According to PBE, tetragonal AlZn₂Ni₃ (P4/mmm) has a net magnetic moment μ of 0.00 Bohr magnetons per atom.
According to r²SCAN+rVV10, monoclinic ordered K₀.₅Na₀.₅CuO₂ (P2/m) has a net magnetic moment μ of 0.00 Bohr magnetons per atom.
At the r²SCAN+U level, trigonal V₂CoBaNa₂O₈ (P-3) (remark: the magnetic order is undecided) shows a net magnetic moment μ of 0.21 Bohr magnetons per atom.
At the PBE level, orthorhombic AlB₃O₆ (C222₁) shows a net magnetic moment μ of 0.00 Bohr magnetons per atom.
According to r²SCAN+D4, monoclinic Bi₅Se₂S₃I₅ (Cm) has a net magnetic moment μ of 0.00 Bohr magnetons per atom.
At the r2SCAN level, trigonal Ga₄Li₅ (P-3m1) shows a net magnetic moment μ of 0.00 Bohr magnetons per atom.
According to r²SCAN+U, monoclinic Mn₆Y₂O₉ (C2/m) has a net magnetic moment μ of 0.00 Bohr magnetons per atom.
According to r²SCAN+D4, monoclinic N₂O₄Cl₂ (P2₁/c) has a net magnetic moment μ of 0.00 Bohr magnetons per atom.
According to PBE, MnS3 (Pnma) has a net magnetic moment μ of 0.25 Bohr magnetons per atom.
According to r2SCAN, hexagonal ReV₂TaB₈ (P6/mmm) has a net magnetic moment μ of 0.00 Bohr magnetons per atom.
According to r2SCAN, cubic IrMnP (F-43m) has a net magnetic moment μ of 1.00 Bohr magnetons per atom.
At the r2SCAN level, orthorhombic Fe₂Ba₂O₅ (Pmma) shows a net magnetic moment μ of 0.00 Bohr magnetons per atom.
At the r2SCAN level, BeCrMoO7 (P1) shows a net magnetic moment μ of 0.00 Bohr magnetons per atom.
At the r2SCAN level, rhombohedral TaLuPb₂O₆ (R3) shows a net magnetic moment μ of 0.00 Bohr magnetons per atom.
According to r2SCAN, tetragonal AlLiNa₄Se₄ (I-4) has a net magnetic moment μ of 0.00 Bohr magnetons per atom.
At the r2SCAN level, hexagonal Os₃TiHf₉Si (P6₃/mmc) shows a net magnetic moment μ of 0.00 Bohr magnetons per atom.